With r²SCAN, we obtain for SnCo3Fe2 (space group P-3m1) a lowest optical phonon at the zone centre (negative if imaginary) of 161.7 cm⁻¹.
With PET-OMAD-S+D3(BJ) (machine-learned potential), we obtain for Ga4In2NP4As (space group P1) (-0.5% biaxial strain in the (100) plane) a lowest optical phonon at the zone centre (negative if imaginary) of 53.79 cm⁻¹.
Calculations on SnInSb (space group P3m1) (+1.5% uniaxial strain along [0001], other dimensions held) with HSE06 yield a lowest optical phonon at the zone centre (negative if imaginary) of 68.24 cm⁻¹.
With PBEsol+U+D3(BJ)-ATM, we obtain for ZnLi2Br4 (space group P-42m) a lowest optical phonon at the zone centre (negative if imaginary) of 55.36 cm⁻¹, a mean electronic relative permittivity of 3.320, a long-wavelength refractive index (mean over directions) of 1.822 and a birefringence (extraordinary less ordinary index) of -0.005.
Calculations on tetragonal RuSrO3 (space group I4/mcm) (-1% biaxial strain in the (110) plane) with PBEsol yield a lowest optical phonon at the zone centre (negative if imaginary) of -74.07 cm⁻¹.
Calculations on NaRbBi2S4 (space group C2) with PET-OMAD-S (machine-learned potential) yield a lowest optical phonon at the zone centre (negative if imaginary) of 46.66 cm⁻¹.
With PBEsol, we obtain for Ge3C (space group R-3m) (+1.6% biaxial strain in the (0001) plane) a lowest optical phonon at the zone centre (negative if imaginary) of 50.99 cm⁻¹.
Calculations on TaCs2FrO4 (space group I-42m) with HSE06 yield a lowest optical phonon at the zone centre (negative if imaginary) of -43.59 cm⁻¹.
Calculations on V2GeC (space group P63/mmc) with r²SCAN yield a lowest optical phonon at the zone centre (negative if imaginary) of 119.5 cm⁻¹.
Calculations on Mg2LiBa (space group P4/mmm) with HSE06 yield a lowest optical phonon at the zone centre (negative if imaginary) of -75.05 cm⁻¹.
With HISS+SOC, we obtain for CuNiTe (space group F-43m) a lowest optical phonon at the zone centre (negative if imaginary) of 121.4 cm⁻¹.
Calculations on AgPdSrBa (space group Amm2) (-2% biaxial strain in the (001) plane) with PBEsol yield a lowest optical phonon at the zone centre (negative if imaginary) of 64.90 cm⁻¹.
With PBEsol, we obtain for AlGaIn3N5 (space group R3m) (-3% biaxial strain in the (10-10) plane) a lowest optical phonon at the zone centre (negative if imaginary) of 50.43 cm⁻¹.
With BEEF-vdW, we obtain for RuRhAl2 (space group P4/mmm) a lowest optical phonon at the zone centre (negative if imaginary) of 148.2 cm⁻¹.
With r²SCAN, we obtain for Be2CdZnO4 (space group P3m1) a lowest optical phonon at the zone centre (negative if imaginary) of 37.07 cm⁻¹.
Calculations on Ga2Al2PAs3 (space group Fmm2) (-1.5% biaxial strain in the (001) plane) with r²SCAN+D4 yield a lowest optical phonon at the zone centre (negative if imaginary) of 94.54 cm⁻¹, a mean electronic relative permittivity of 9.196 and a long-wavelength refractive index (mean over directions) of 3.033.
Calculations on AlCs2H5 (space group P4/mmm) with SevenNet-0 (machine-learned potential) yield a lowest optical phonon at the zone centre (negative if imaginary) of -395.8 cm⁻¹.
With SevenNet-0 (machine-learned potential), we obtain for CsGeO6I (space group P312) a lowest optical phonon at the zone centre (negative if imaginary) of 47.48 cm⁻¹.
Calculations on CaAs2O6 (space group C2/m) with HSE06 yield a lowest optical phonon at the zone centre (negative if imaginary) of -203.7 cm⁻¹.
With r²SCAN, we obtain for Ag7Ir (space group Fm-3m) a lowest optical phonon at the zone centre (negative if imaginary) of 75.80 cm⁻¹.
With PET-OMat-S (machine-learned potential), we obtain for PtBaTe (space group I41md) a lowest optical phonon at the zone centre (negative if imaginary) of 42.65 cm⁻¹.
Calculations on α-CO (space group P213) (at 0.5 GPa) with rVV10 (remark: doubtful: two programs disagree under rVV10) yield a lowest optical phonon at the zone centre (negative if imaginary) of 33.13 cm⁻¹.
Calculations on Tl3NaBr4 (space group Cmmm) (+3% uniaxial strain along [010]) with r²SCAN yield a lowest optical phonon at the zone centre (negative if imaginary) of 16.91 cm⁻¹, a mean electronic relative permittivity of 4.045 and a long-wavelength refractive index (mean over directions) of 2.011.
Calculations on Al2Ga2ScN5 (space group R3m) (+1% biaxial strain in the (0001) plane, other dimensions held) with HSE06 yield a lowest optical phonon at the zone centre (negative if imaginary) of 71.42 cm⁻¹.